[ωB97M-V//ωB97X-D3(BJ)] the gas-phase protolysis TiCpCl3 + N2H4 → Ti(NH2NH)CpCl2 + HCl (remark: this method missed its lab check on activation energies; one step's saddle wasn't found in DFT): transition-state enthalpy at 298 K (relative to the separated reactants, singlet path, step 1 of 2) = 1.9 kJ/mol
[r2SCAN-D4//ωB97X-D3(BJ)] addition reaction Rh(acac)(g) + H2S(g) → RhH(acac)(SH)(g), acac: acetylacetonate (remark: the same calculation in ωB97M-V missed its lab check on activation energies; a ground state's spin is unsure; part of the path wasn't followed, so the barrier may be higher): transition-state enthalpy at 298 K (relative to the separated reactants, triplet path) = -127.6 kJ/mol
[PBE0-D3(BJ)//ωB97X-D3(BJ)] the gas-phase ligand exchange NbBr5 + BCl3 → NbBr4Cl + BBrCl2 (remark: not checked against measurements): transition-state enthalpy at 298 K (relative to the separated reactants, singlet path, step 1 of 2) = 2.0 kJ/mol
[r2SCAN-D4//ωB97X-D3(BJ)] HfI4 + TiCl4 → HfClI3 + TiCl3I (gas-phase ligand exchange) (remark: not checked against measurements; a lower saddle may exist): transition-state enthalpy at 298 K (relative to the separated reactants, singlet path, step 2 of 2) = 1.5 kJ/mol
[r2SCAN-D4//ωB97X-D3(BJ)] gas-phase ligand exchange Ir(Me-amd)(CO)2 + Zn(C2H5)2 → Ir(C2H5)(CO)2 + Zn(Me-amd)(C2H5), Me-amd: N,N'-dimethylacetamidinate (remark: not checked against measurements; DFT didn't confirm the whole path; the saddle lies below the separated products; part of the path wasn't followed, so the barrier may be higher): transition-state enthalpy at 298 K (relative to the separated reactants, singlet path) = -5.0 kJ/mol
[PBE0-D3(BJ)//ωB97X-D3(BJ)] the gas-phase oxidative addition Mo(CO)5 + HBr → MoHBr(CO)5 (remark: the same calculation in ωB97M-V missed its lab check on activation energies; part of the path wasn't followed, so the barrier may be higher): transition-state enthalpy at 298 K (relative to the separated reactants, singlet path, step 2 of 2) = -39.4 kJ/mol
[r2SCAN-D4//ωB97X-D3(BJ)] gas-phase ligand exchange Rh(hfac)(CO)2 + Si2H6 → RhH(CO)2 + CF3C(O)CHC(CF3)OSiH2SiH3, hfac: hexafluoroacetylacetonate (remark: not checked against measurements): transition-state enthalpy at 298 K (relative to the separated reactants, singlet path, step 1 of 2) = 46.6 kJ/mol
[r2SCAN-D4//ωB97X-D3(BJ)] protolytic elimination of HF from RhF6 + HCOOH to form Rh(HCOO)F5 in the gas phase (remark: the same calculation in ωB97M-V missed its lab check on activation energies): transition-state enthalpy at 298 K (relative to the separated reactants, quartet path, step 2 of 3) = 115.5 kJ/mol